Calculated properties

ordered Cd0.25Zn0.75O [Pmn2_1]
functional: r²SCAN
remark: without LO-TO splitting
highest zone-center phonon frequency: 546 cm-1

YPtSb [F-43m]
functional: r²SCAN
remark: without LO-TO splitting
highest zone-center phonon frequency: 184 cm-1

Y4Te2SeS4 [C2/m]
functional: r2SCAN+rVV10
remark: without LO-TO splitting
highest zone-center phonon frequency: 324 cm-1

Ba(PF6)F [P-1]
functional: r²SCAN
remark: without LO-TO splitting
highest zone-center phonon frequency: 854 cm-1

K2B2S7 [C2/c]
functional: r²SCAN
remark: without LO-TO splitting
highest zone-center phonon frequency: 749 cm-1

Fe5O7 [Cm]
functional: PBEsol+U
remark: without LO-TO splitting
highest zone-center phonon frequency: 633 cm-1

PbReO4Cl [Pmn2_1]
functional: r²SCAN
remark: without LO-TO splitting
highest zone-center phonon frequency: 1005 cm-1

BaPr2Sc2O7 [P4_2/mnm]
functional: r²SCAN
remark: without LO-TO splitting
highest zone-center phonon frequency: 710 cm-1

ordered CuIn0.5Al0.5Se0.5S1.5 [P1]
functional: r²SCAN
remark: without LO-TO splitting
highest zone-center phonon frequency: 422 cm-1

TlBi2Cl7 [P-1]
functional: r2SCAN+rVV10
remark: without LO-TO splitting
highest zone-center phonon frequency: 280 cm-1

ordered W0.5Mo0.5S2 [P-6m2]
functional: r2SCAN+rVV10
remark: without LO-TO splitting
highest zone-center phonon frequency: 472 cm-1

Sc6SeO12 [R-3]
functional: r²SCAN
remark: without LO-TO splitting
highest zone-center phonon frequency: 722 cm-1